Calculated properties

Calculations on AgCo2O4 (C2/m) with r2SCAN+U yield a calculated density of 6.85 g/cc, a formation energy ΔE_cp relative to the most competing phases of 43 meV per atom and a density of states at the Fermi level of 0.32 per eV per atom.
With r2SCAN meta-GGA, we obtain for LuIrO4 (C2/m) a calculated density of 8.98 g/cc, a formation energy ΔE_cp relative to the most competing phases of 90 meV per atom and a cohesive energy of the solid of 5.82 eV/atom.
Calculations on zirconium tin nitride (ZrSnN2) (R3m) with r2SCAN+rVV10 yield a net magnetization of 0.00 μB/atom.
Calculations on scandium silicide (Sc3Si2) (P4/mbm) with r2SCAN meta-GGA (remark: the magnetic order is undecided) yield a net magnetization of 0.12 μB/atom.
Calculations on rubidium beryllium antimonide (RbBeSb) (P63/mmc) with r2SCAN+rVV10 yield a calculated bandgap energy of 0.87 eV.
With r2SCAN+U, we obtain for iron scandium ruthenium oxide (FeScRuO5) (P21/c) a calculated density of 4.25 g/cc and a formation energy ΔE_cp relative to the most competing phases of 158 meV per atom.
Calculations on the (101) surface plane of potassium thallium bromide (KTlBr4) (Pnma) with r2SCAN+rVV10 yield a surface energy σ of 0.14 J m⁻².
With r2SCAN meta-GGA, we obtain for Sc3TiO2N2 (R-3m) an E_f of -2.64 eV/atom.
Calculations on Na2Be2Ni7ScAl12O36 (Pm) with r2SCAN meta-GGA yield a modulus of rigidity of 120 GPa and a Young's modulus of 300 GPa.
With r2SCAN meta-GGA, we obtain for V3CrFe2 intermetallic (P4/mmm) a calculated density of 6.84 g/cc, a formation energy ΔE_cp relative to the most competing phases of 11 meV per atom, a cohesive energy of the solid of 4.54 eV/atom and a density of states at the Fermi level of 0.62 per eV per atom.
Calculations on yttrium nitride (Y3N) (R-3) with r2SCAN meta-GGA yield an E_f of -0.91 eV/atom.
With r2SCAN meta-GGA, we obtain for RbOs(BO3)2 (R-3) a volume per atom of 13.3 Å^3/atom.
Calculations on aluminum iridium oxide (Al2IrO5) (C2/m) with r2SCAN meta-GGA yield a max. atomic moment of 0.41 Bohr magnetons, a magnetization of 0.00 T and an energy gain of the FM state over the most stable alternative spin configuration of -38 meV per magnetic atom.
With HSE06+D3, we obtain for MgGeO2(OH)2 (P21) an E_f of -1.82 eV/atom.
With r2SCAN meta-GGA, we obtain for VFe2Ir intermetallic (F-43m) a calculated density of 11.44 g/cc, a formation energy ΔE_cp relative to the most competing phases of 65 meV per atom, a cohesive energy of the solid of 5.53 eV/atom and a density of states at the Fermi level of 0.71 per eV per atom.
With r2SCAN meta-GGA, we obtain for RbB2F7 (C2) an E_f of -3.14 eV/atom.
Calculations on Ni5B3 (Amm2) with r2SCAN meta-GGA yield a net magnetization of 0.00 μB/atom.
With r2SCAN+rVV10, we obtain for YNbPd2Se5 (P3) a volume per atom of 22.6 Å^3/atom.
Calculations on Sr2Ge2Si (Fmmm) with r2SCAN meta-GGA yield a volume per atom of 27.5 Å^3/atom.
Calculations on lanthanum copper oxide (LaCuO3) (Pm-3m) with HSE06 hybrid DFT yield a calculated minimum direct band gap of 2.30 eV, a calculated density of 7.39 g/cc and a formation energy ΔE_cp relative to the most competing phases of 101 meV per atom.
Calculations on ScTaFe4Al2 (P4/mmm) with r2SCAN meta-GGA yield a volume per atom of 14.0 Å^3/atom.
Calculations on VRhGa2 (Imma) with r2SCAN meta-GGA yield a net magnetization of 0.00 μB/atom.
Calculations on CuSiO3 (Cmcm) (double counting: following, bands: pbesol, kelvin: 600) with PBEsol+DMFT at 600 K yield a share of the density of states projected onto magnetic ions at the poorer gap edge in dynamical mean-field theory (0 if there is no gap or a wide band sets it) of 40 %.
Calculations on molybdenum carbide (Mo3C2) (Pmn21) (no spin) with r2SCAN meta-GGA yield a calculated density of 8.88 g/cc, a cohesive energy of the solid of 6.46 eV/atom and a density of states at the Fermi level of 0.554 per eV per atom.
Calculations on lanthanum technetium oxide (La2Tc3O9) (C2/c) with HSE06 hybrid DFT yield a calculated bandgap energy of 2.66 eV.
Calculations on BeSiSb2 (I-42d) with r2SCAN+rVV10 yield a net magnetization of 0.00 μB/atom.
With r2SCAN meta-GGA, we obtain for GeB4CO6 (F-43m) an E_f of -1.92 eV/atom.
With r2SCAN meta-GGA, we obtain for CuGa2Si2N5 (Pbcn) a calculated minimum direct band gap of 1.99 eV.
Calculations on hafnium tungsten nitride (Hf3WN6) (P-1) (no spin) with r2SCAN meta-GGA yield an E_f of -1.40 eV/atom.
With r2SCAN+rVV10, we obtain for yttrium scandium fluoride (YScF6) (Pmn21) a volume per atom of 11.2 Å^3/atom.
Calculations on Sr2MnO3 (Immm) with r2SCAN meta-GGA yield a modulus of rigidity of 65 GPa and a Young's modulus of 162 GPa.
Calculations on cobalt zinc antimonide (Co2Zn3Sb4) (P21) with r2SCAN+rVV10 yield a volume per atom of 18.6 Å^3/atom.